Computed values

* Mn4AlSnC2 (11-20) in P-6m2, t_film = 5.9 Å: PBEsol+DMFT (remark: not the ground state) largest long-lived d-shell local moment in the paramagnetic state 2.618 Bohr magnetons, instantaneous d-shell moment (maximum over sites) 3.005 Bohr magnetons
* Heusler MnPd2Sn: PBEsol+DMFT largest long-lived d-shell local moment in the paramagnetic state 3.941 Bohr magnetons, instantaneous d-shell moment (maximum over sites) 4.021 Bohr magnetons
* Hf6VSb2 in P31m, neutral vanadium-on-antimony antisite defect, 27-atom host supercell: PBEsol+DMFT largest long-lived d-shell local moment in the paramagnetic state 0.566 Bohr magnetons, instantaneous d-shell moment (maximum over sites) 2.023 Bohr magnetons
* MnCo2Al in Fm-3m, Sb substituting for Mn, 1 in 8: PBEsol+DMFT largest long-lived d-shell local moment in the paramagnetic state 3.296 Bohr magnetons, instantaneous d-shell moment (maximum over sites) 3.505 Bohr magnetons
* Y2MnPt3Si4 in P-4m2, Mo substituting for Mn, 1 in 4: PBEsol+DMFT largest long-lived d-shell local moment in the paramagnetic state 3.017 Bohr magnetons, instantaneous d-shell moment (maximum over sites) 3.288 Bohr magnetons
* Pd4Ni2Si7Ge in Cm: PBEsol+DMFT largest long-lived d-shell local moment in the paramagnetic state 0.035 Bohr magnetons, instantaneous d-shell moment (maximum over sites) 0.969 Bohr magnetons, quasiparticle mass enhancement 1/Z 1.038
* Ba3NiO4 in R-3c: PBEsol+DMFT largest long-lived d-shell local moment in the paramagnetic state 1.884 Bohr magnetons, instantaneous d-shell moment (maximum over sites) 1.928 Bohr magnetons
* ScTiMn4 in F-43m, Zr_Sc, substituted fraction x = 1/4: PBEsol+DMFT largest long-lived d-shell local moment in the paramagnetic state 0.853 Bohr magnetons, instantaneous d-shell moment (maximum over sites) 2.226 Bohr magnetons
* Fe3SnC in Pm-3m, As_Sn, substituted fraction x = 1/8: PBEsol+DMFT largest long-lived d-shell local moment in the paramagnetic state 0.608 Bohr magnetons, instantaneous d-shell moment (maximum over sites) 1.819 Bohr magnetons
* AgMnO2 in C2/m: PBEsol+DMFT (remark: not the ground state) largest long-lived d-shell local moment in the paramagnetic state 3.902 Bohr magnetons, instantaneous d-shell moment (maximum over sites) 3.979 Bohr magnetons
* MnAu2Al in P6_3/mmc: PBEsol+DMFT largest long-lived d-shell local moment in the paramagnetic state 3.909 Bohr magnetons, instantaneous d-shell moment (maximum over sites) 3.989 Bohr magnetons
* WFe4Zn in F-43m, neutral V_Zn, 24-atom host supercell: PBEsol+DMFT largest long-lived d-shell local moment in the paramagnetic state 1.001 Bohr magnetons, instantaneous d-shell moment (maximum over sites) 2.014 Bohr magnetons
* Ba2LaFe3O9 in P-3m1, neutral Ba vacancy, 45-atom cell: PBEsol+DMFT largest long-lived d-shell local moment in the paramagnetic state 4.021 Bohr magnetons, instantaneous d-shell moment (maximum over sites) 4.146 Bohr magnetons
* La2MnIr3 in R-3m, neutral V_Mn, 24-atom host supercell: PBEsol+DMFT largest long-lived d-shell local moment in the paramagnetic state 3.313 Bohr magnetons, instantaneous d-shell moment (maximum over sites) 3.544 Bohr magnetons
* ZrTiPd in P4/nmm: PBEsol+DMFT largest long-lived d-shell local moment in the paramagnetic state 0.157 Bohr magnetons, instantaneous d-shell moment (maximum over sites) 1.666 Bohr magnetons, quasiparticle mass enhancement 1/Z 1.090
* Mn2FeCoN4 in I-4: PBEsol+DMFT largest long-lived d-shell local moment in the paramagnetic state 0.841 Bohr magnetons, instantaneous d-shell moment (maximum over sites) 2.113 Bohr magnetons